Calculated properties

HSE06 run on pyrite-type cobalt phosphosulfide, Cl dopant on a S site, 1 in 8 finished: calculated maximum bandgap in the neighbourhood of the Fermi energy = 1.724 eV, calculated energy gap between occupied and unoccupied states = 0.000 eV [observed: undoped CoPS (pyrite-type derivative, tetragonal): band gap = 0.4 eV (298 K)]
PBEsol run on YLa4Mg5 (P4/mmm) finished: electronic density of states near the Fermi level (within about 0.2 eV) = 1.052 states/eV per atom, G_VRH = 22.11 GPa, E_VRH = 55.50 GPa, elastic stiffness coefficient c11 = 48.85 GPa, elastic stiffness coefficient c12 = 31.64 GPa, elastic stiffness coefficient c13 = 32.29 GPa
r²SCAN run on GaMoTa2 (110) (P4/mmm), 9.4 Å film finished: electronic density of states near the Fermi level (within about 0.2 eV) = 0.686 states/eV per atom
r²SCAN run on zincblende lithium chloride, neutral vacant Cl site, 54-atom cell finished: mean radial shift ⟨Δr⟩ of the defect's first neighbours (negative if inward) = -0.092 angstrom, greatest distance moved by any host atom = 0.092 angstrom
r²SCAN+rVV10 run on FeMg2BaH8 (P-3m1), Cu dopant on a Mg site, 1 in 6 finished: M_tot per cell = 1 Bohr magnetons, maximum site-projected spin moment = 0.275 Bohr magnetons
PET-OMat-S (machine-learned potential) run on SnAl4O7 (Pmn21), Au substituting for Sn, 1 in 4 finished: substitutional energy = 3.64 eV
r²SCAN+rVV10 run on RhPtGe2 (Pmn21), Ag substituting for Rh, 1 in 8 finished: electronic density of states near the Fermi level (within about 0.4 eV) = 0.251 states/eV per atom
r²SCAN+rVV10 run on Ir2Ga (P2/m), Rh substituting for Ir (next to 6 Ga and 7 Ir), 1 in 16 finished: electronic density of states near the Fermi level (within about 0.4 eV) = 0.516 states/eV per atom
GAM run on calcium orthovanadate (C2/m), Te dopant on a vanadium site, 1 in 8 finished: M_tot per cell = 0.998 Bohr magnetons, maximum site-projected spin moment = 0.293 Bohr magnetons
PBEsol run on AlIn6P5Sb2 (P1), neutral native P interstitial, 28-atom cell, from the pure elements (remark: doubtful) finished: E_f = 1.83 eV
HSE12s run on NiBa2F6 (10-10) (P-3m1), 9.9 Å film finished: maximum site-projected spin moment = 1.825 Bohr magnetons
r²SCAN run on Pt6CrSb (P4/mmm), neutral vacant Pt site (next to 2 Cr, 8 Pt and 2 Sb), 32-atom cell, from the pure elements finished: E_f = 0.68 eV
ωB97X run on AlLuY2O6 (R-3) finished: calculated maximum bandgap in the neighbourhood of the Fermi energy = 10.87 eV, calculated energy gap between occupied and unoccupied states = 10.87 eV
r²SCAN run on PdZrGe (P2_1/m), neutral vacant Zr site (next to 5 Ge, 6 Pd and 4 Zr), 36-atom cell, from the pure elements finished: E_f = 3.30 eV
PBEsol run on Ir3V (0001) (P6_3/mmc), 4.3 Å film finished: WF = 5.11 eV
r²SCAN+D3(BJ)-ATM run on RbVOBr4 (C2), neutral O vacancy, 28-atom cell (remark: doubtful: differences from other cells or methods may come from unequal k-meshes, smearings or other settings) finished: maximum site-projected spin moment = 0.912 Bohr magnetons
r²SCAN run on SnCdAg2Te3Se (Cm) finished: average volume per atom = 32.4 Å3/atom
r²SCAN run on Al5InN4As2 (R3), neutral vacant As site (next to 4 Al), 48-atom cell finished: mean radial shift ⟨Δr⟩ of the defect's first neighbours (negative if inward) = -0.010 angstrom, greatest distance moved by any host atom = 0.963 angstrom
BLYP run on Sr2HfAlO6 (Fm-3m), neutral Hf vacancy, 40-atom cell, from the pure elements (remark: doubtful: it includes the strain energy of another functional's geometry) finished: E_f = 16.37 eV
HSE06 run on stannite copper cobalt tin selenide, Zn dopant on a Cu site, 1 in 8 finished: calculated maximum bandgap in the neighbourhood of the Fermi energy = 0.847 eV, calculated energy gap between occupied and unoccupied states = 0.000 eV
PET-MAD-S 1.6 (machine-learned potential) run on SnIr2Ti2 (P4/mbm), neutral vacant Sn site, 30-atom cell, from the pure elements finished: E_f = 2.25 eV
optB86b-vdW run on Ag3Pd (100) (Pmmn), 11.6 Å film (remark: doubtful: it includes the strain energy of another functional's geometry) finished: surface energy per unit area = 1.22 J m-2
r²SCAN run on Hf4TiCN4 (I4/m), neutral N vacancy, 30-atom cell, from the pure elements (remark: doubtful) finished: E_f = 3.58 eV
HSE06 run on ZnCu6Pt (P4/mmm), neutral vacant Cu site (site 1 of 2), 32-atom cell, from the pure elements (remark: doubtful: it includes the strain energy of another functional's geometry) finished: E_f = 1.00 eV
PBEsol run on SrCu2SnSb2 (P-3m1), P substituting for Sb, 1 in 8 finished: substitutional energy = -0.28 eV
HSE06 run on Mo13V2 (P-1) finished: electronic density of states near the Fermi level (within about 0.4 eV) = 0.414 states/eV per atom
r²SCAN+SOC run on In2K3Br5 (I4/mmm) finished: calculated band gap Eg = 2.13 eV
PBEsol run on Fe4PtRe3 (Fmm2) finished: calculated band gap Eg = 0.00 eV
r²SCAN run on PdRb2F6 (111) (Fm-3m), 4.9 Å film finished: surface energy per unit area = 0.13 J m-2
HSE06 run on Ga2NiRh3 (P-3m1) finished: magnetization M = 0.31 μB/atom
TM run on PtCaH4 (110) (Immm), 12.0 Å film finished: E_vac − E_CBM = 3.75 eV
PBEsol run on Y2Pt9Sb (P4/mmm), As substituting for Sb, 1 in 4 finished: electronic density of states near the Fermi level (within about 0.4 eV) = 0.508 states/eV per atom